Simulation summary

* ZrTaInC (P-6m2): r2SCAN V/N 16.8 Å³/atom